crystal, system, theory, remark, "log₁₀ of the Arrhenius prefactor for the surface reaction starting from the adsorbed state, in s⁻¹, at 250 °C", "log10 k_fwd (k_fwd in s⁻¹, adsorbed reactant) at 250 °C"
OH-terminated amorphous HfO2 (6.7 OH nm⁻²), "reaction LaCp3 → La(C5H5)2* + C5H5* (LaCp3 = tris(cyclopentadienyl)lanthanum), 1.19 nm² periodic slab, gas held at 10 Pa", transition-state theory on r2SCAN+rVV10, this method missed its lab check on sticking probabilities; one patch of a glass that a learned potential made; with estimated vibrations, 12.6, 5.8